First-principles data

gadolinium manganese silicide (GdMnSi) (P4/nmm, No. 129) by r2SCAN meta-GGA => imaginary part of the interband dielectric function at 0.5 eV 21, imaginary part of the interband dielectric function at 0.75 eV 24, imaginary part of the interband dielectric function at 1 eV 22, imaginary part of the interband dielectric function at 1.25 eV 23, imaginary part of the interband dielectric function at 1.5 eV 21, imaginary part of the interband dielectric function at 2 eV 17
SrP2O6 (P-1) by r²SCAN + SOC => Eg (r2SCAN+SOC) 6.07 eV [experiment: SrP2O6 (amorphous): optical gap 6.8 eV (VUV transmission edge)]
C10H12Br4CoN2 (P-1) by r²SCAN+rVV10 => enthalpy of formation -0.19 eV per atom
manganese chromium vanadium oxide (MnCr2VO6) (P1, No. 1) by r²SCAN+U => local magnetic moment on Mn 3.98 μB, local magnetic moment on V 0.88 μB
Na2TlYBr6 (R3) by r²SCAN+rVV10 shifted to the HSE06 gap => ordinary-ray index of refraction at a wavelength of 589 nm 1.90, refractive index at 589 nm for light polarized along c 1.89
yttrium scandium hafnium arsenide (YScHf2As4) (P2/m, No. 10) by r2SCAN meta-GGA => zz component of the Y electric-field-gradient tensor in its principal axis system 0.62 ×10²¹ V/m², quadrupole asymmetry parameter for yttrium 0.63, zz component of the Sc electric-field-gradient tensor in its principal axis system 0.48 ×10²¹ V/m², quadrupole asymmetry parameter for scandium 0.34, absolute value of eQV_zz/h at the scandium nucleus 2.58 MHz, Sc NQR frequency ν_NQR (highest line) 0.546 MHz
barium magnesium rhodium antimonide (Ba2MgRh4Sb3) (P-4m2, No. 115), antimony-121 Mössbauer spectra by r2SCAN meta-GGA => mean isomer shift δ with respect to InSb 1.56 mm/s
barium indium oxide (Ba6In2O) (Fm-3m, No. 225) by r2SCAN meta-GGA => occupation n_5p per Ba atom 5.9, EF-referenced center of mass of the occupied Ba 5p partial DOS -14.39 eV, occupation n_5s per In atom 1.7, EF-referenced center of mass of the occupied In 5s partial DOS -4.60 eV, occupation n_5p per In atom 3.4, EF-referenced center of mass of the occupied In 5p partial DOS -0.56 eV
Ge2BrF4 (C2, No. 5) by r²SCAN + SOC => energy separation of the spin-split valence bands 15 meV, valence-band spin-splitting constant 0.09 eV Å, CB spin splitting 0.00 meV
strontium lutetium copper sulfide (SrLuCuS3) (Cmcm, No. 63) by r²SCAN + SOC => energy separation of the spin-split valence bands 0.00 meV, valence-band spin-splitting constant 0.00 eV Å, CB spin splitting 0.00 meV, conduction-band spin-splitting coefficient α 0.00 eV Å
La2Zn12Al5 (R-3m) by r2SCAN meta-GGA => imaginary part of the interband dielectric function at 0.5 eV 88, imaginary part of the interband dielectric function at 0.75 eV 74, imaginary part of the interband dielectric function at 1 eV 60, imaginary part of the interband dielectric function at 1.25 eV 51, imaginary part of the interband dielectric function at 1.5 eV 42, imaginary part of the interband dielectric function at 2 eV 38
Ca-Pd-Zn compound CaPd6Zn5 (Cmmm, No. 65) by r2SCAN meta-GGA => energy width ΔE of the hyperbolic window 0.00 eV, absorptive part ε2 of the interband dielectric function averaged from 800 to 2500 nm 31